First-principles data

- Ca5Au4 (P21/c, monoclinic): r²SCAN states at Fermi level with spin-orbit coupling 0.51 per eV per atom